First-principles data

LAK predicts that Mo4Se5S3 (space group Cm) (+1% uniaxial strain along [010]) (remark: doubtful) has a conduction-band effective mass of 0.84 m₀.
r2SCAN predicts that ordered Sc0.5Ga0.5N (space group #156) has a conduction-band effective mass of 0.27 m₀.
r2SCAN gives ordered Ge0.5Si0.5O2 (space group #82) (biaxially strained by +1.2% in the (110) plane) a conduction-band effective mass of 0.54 m₀.
r2SCAN gives tetragonal tungstic oxide (space group #129) (biaxially strained by -2% in the (001) plane) (remark: doubtful) a conduction-band effective mass of 0.28 m₀. Experiment gives unstrained WO3 (P21/c) an electron mass of 0.9 m_e (298 K, approximate value).
mBJ predicts that HfZrTi2O8 (space group #21) (uniaxially strained by -3% along [010]) (remark: doubtful) has a conduction-band effective mass of 1.05 m₀.
LDA gives Li7NbAs4 (space group C2/c) a conduction-band effective mass of 0.92 m₀.
LAK predicts that barium yttrium niobate (space group #225) (biaxially strained by +2% in the (111) plane) (remark: doubtful: the result may have an error that comes from the set-up or the analysis) has a conduction-band effective mass of 0.77 m₀.
PBEsol predicts that Tl3ClBr2 (space group #187) (biaxially strained by -1.2% in the (0001) plane) has a conduction-band effective mass of 0.28 m₀.
PBEsol predicts that Cs4SnGeBr12 (space group #166) (sheared by +1.12% between the [1-100] and [0001] axes) has a conduction-band effective mass of 0.37 m₀.
rVV10 gives GaAlBN3 (space group #164) a conduction-band effective mass of 0.33 m₀.
PBE gives CaHfO2F2 (space group R3m) a conduction-band effective mass of 1.63 m₀.
PBEsol gives RbKH4N2 (space group #6) (uniaxially strained by -1.5% along [100]) a conduction-band effective mass of 0.40 m₀.
PBE+D3(BJ) predicts that molybdenum sulfoselenide (space group #12) (biaxially strained by -1% in the (100) plane) (remark: doubtful) has a conduction-band effective mass of 0.52 m₀.
LAK predicts that ScGaAl2N4 (space group P-42m) has a conduction-band effective mass of 0.48 m₀.
PBEsol gives Zn10SSe8Te (space group #8) a conduction-band effective mass of 0.10 m₀.
AM05 gives NiHfO3 (space group #148) (at the lattice parameters of NiTiO3) a conduction-band effective mass of 1.56 m₀.
r2SCAN predicts that calcium metaniobate (space group #136) (biaxially strained by -3.6% in the (001) plane) has a conduction-band effective mass of 1.36 m₀.
r2SCAN predicts that cadmium metastannate (space group #155) (external pressure of 5 GPa) has a conduction-band effective mass of 0.20 m₀.
PBE+D3(BJ) gives ordered Mg0.5Zn0.5O (space group #31) (biaxially strained by +2% in the (001) plane) a conduction-band effective mass of 0.28 m₀.
PBEsol gives InGaAl2N4 (space group P-6m2) (at 4 GPa) a conduction-band effective mass of 0.18 m₀.
PBEsol predicts that Sr2HfTiO6 (space group Amm2) (remark: doubtful) has a conduction-band effective mass of 2.14 m₀.
r2SCAN gives delafossite ScCuO2 (space group R-3m) (at 3 GPa) a conduction-band effective mass of 0.68 m₀.
PBEsol predicts that delafossite CuInO2 (space group R-3m) (+0.5% biaxial strain in the (10-10) plane) has a conduction-band effective mass of 0.48 m₀.
PBEsol predicts that Hg3AsSe4I (space group P63mc) (remark: doubtful: the k-points may have missed a band edge, or a crossing of bands) has a conduction-band effective mass of 0.17 m₀.
r2SCAN predicts that RbScHf2O6 (space group #38) (remark: doubtful) has a conduction-band effective mass of 2.01 m₀.
r2SCAN predicts that Nb2S5 (space group #55) has a conduction-band effective mass of 0.48 m₀.
r2SCAN gives Sr2TiSnO6 (space group #225) (remark: doubtful) a conduction-band effective mass of 3.28 m₀.
r2SCAN gives mercury thioindate (space group #82) a conduction-band effective mass of 0.19 m₀.
SCAN gives PbCdSSe (space group #156) a conduction-band effective mass of 0.28 m₀.
GLLB-SC gives Pb6SeTe5 (space group C2/m) (+2.4% biaxial strain in the (100) plane) a conduction-band effective mass of 0.17 m₀.
PBE predicts that In4GaAlP6 (space group #8) (uniaxially strained by -1.5% along [100]) has a conduction-band effective mass of 0.08 m₀.
PBEsol predicts that Ba2CaTi3O9 (space group Amm2) (+0.75% biaxial strain in the (001) plane) has a conduction-band effective mass of 0.80 m₀.